DFT results

HSE06 predicts that orthorhombic DyO(NO3) (Aem2) (remark: 4f levels left out) has a computed least direct gap of 4.72 eV.